Pd4BiP (Cm, monoclinic) was studied in HSE06 (remark: doubtful: the cell and its end members may not have kept one structure), where its mixing energy relative to Pd2P and Pd2Bi in the Cmc21 structure equals 13.48 meV/atom.